monoclinic MoSeS [C2/m, no. 12], 2D sheet, 1 layer | optB86b-vdW | directional harmonic mean hole mass ⟨1/m_h*⟩⁻¹: 0.630 m_e
rhombohedral SnSi₃ [R3̄m, no. 166], In atom occupying a Sn lattice site, 1 in 8 | PBEsol | D(E) averaged from about 0.4 eV below to about 0.4 eV above E_F: 0.103 states/eV per atom
Ti4NbN5 [Immm], (001) surface, 15.2 Å film | PW91 | D(E) averaged from about 0.2 eV below to about 0.2 eV above E_F: 0.436 states/eV per atom
In5GaP6 [P31m] | PBE+D3 (remark: doubtful: it includes the strain energy of another functional's geometry) | formation energy: -0.31 eV per atom
tetragonal GeSiO₄ [P4̄2₁m, no. 113], (0 0 1) face, 16.7 Å film | PBEsol | theoretical energy band gap: 0.93 eV
tetragonal WMoO₆ [P4mm, no. 99] | AM05 (remark: doubtful: it includes the strain energy of another functional's geometry) | mixing energy relative to WO₃ and MoO₃ in the P4/nmm structure: 3.417 meV per atom
trigonal Al₄TeSeS₂ [P3m1, no. 156], Si atom occupying an Al lattice site (site 3 of 4), 1 in 16 | MACE-MPA-0+D3(BJ) (machine-learned potential) | substitutional energy: 1.04 eV
AuCo2Sn [P-6m2] | PBEsol | D(E) averaged from about 0.4 eV below to about 0.4 eV above E_F: 1.124 states/eV per atom | spin polarization ratio near the Fermi energy: -57.86 % | highest spin moment of any atom: 1.214 μ_B